| crystal | space group | case | method | remark | result | experiment |
|---|---|---|---|---|---|---|
| ordered Al1.5Ga0.5CO | Fmm2, #42 | uniaxial strain ∥ [010]: +1.6%, transverse dimensions constant | PBEsol | doubtful | direction-averaged optical dielectric constant 5.892; polarization-averaged long-wavelength refractive index 2.427 | - |
| BaGaO5Ta | C2/c, #15 | - | PBEsol | - | direction-averaged optical dielectric constant 4.361; polarization-averaged long-wavelength refractive index 2.088 | - |
| Ba3SrZn4O8 | Pm | - | r²SCAN | - | direction-averaged optical dielectric constant 4.069; polarization-averaged long-wavelength refractive index 2.017 | - |
| AuO2Rh | R-3m, #166 | - | PBEsol | doubtful | direction-averaged optical dielectric constant 15.74; polarization-averaged long-wavelength refractive index 3.968 | - |
| CsHO | Cmc21, #36 | in the RbHO lattice | LDA | - | direction-averaged optical dielectric constant 3.332; polarization-averaged long-wavelength refractive index 1.825 | - |
| CsLiS2Sn | C2/m, #12 | - | PBEsol | - | direction-averaged optical dielectric constant 5.405; polarization-averaged long-wavelength refractive index 2.325 | - |
| AsHKNa | P3m1, #156 | - | r2SCAN+D3(BJ)-ATM | - | direction-averaged optical dielectric constant 4.626; polarization-averaged long-wavelength refractive index 2.151 | - |
| Ga2SeTe2 | Cc, #9 | -1% equibiaxial strain in (010) | PBEsol | doubtful | direction-averaged optical dielectric constant 10.10; polarization-averaged long-wavelength refractive index 3.178 | - |
| Ga2SiTe | I-42d, #122 | -1% uniaxial deformation along [001] | PBEsol | doubtful | direction-averaged optical dielectric constant 14.52; polarization-averaged long-wavelength refractive index 3.811 | - |
| YLuGe2O7 | C2 | - | r2SCAN+D3(BJ) | doubtful: the cells may differ in a second way, such as a distortion that only some of them made, so their differences needn't come from the stated change | direction-averaged optical dielectric constant 3.323 | - |
| Sr2Y3ScO8 | Pmn21 | - | PBEsol | - | direction-averaged optical dielectric constant 4.332; polarization-averaged long-wavelength refractive index 2.081 | - |
| RbScTe2 | R-3m, #166 | +1% uniaxial deformation along [1-100] | PBEsol | doubtful | direction-averaged optical dielectric constant 8.339; polarization-averaged long-wavelength refractive index 2.888 | - |
| ordered Ca4NPTe0.5Se0.5 | Amm2, #38 | - | r²SCAN | - | direction-averaged optical dielectric constant 6.593; polarization-averaged long-wavelength refractive index 2.568 | - |
| spinel ZnIn2O4 | Fd-3m | - | r2SCAN+D4 | - | direction-averaged optical dielectric constant 4.202; polarization-averaged long-wavelength refractive index 2.050; refractive index difference n_e − n_o 0.000 | - |
| zinc-blende MgSe | F-43m | - | PBEsol | - | direction-averaged optical dielectric constant 4.760; polarization-averaged long-wavelength refractive index 2.182; refractive index difference n_e − n_o 0.000 | MgSe (phase not stated): refractive index = 2.44 (at 589 nm); MgSe (rock salt, Fm-3m): electronic permittivity = 5.9 |
| AgLiSe | Pmn21, #31 | - | r²SCAN | doubtful | direction-averaged optical dielectric constant 6.150; polarization-averaged long-wavelength refractive index 2.480 | - |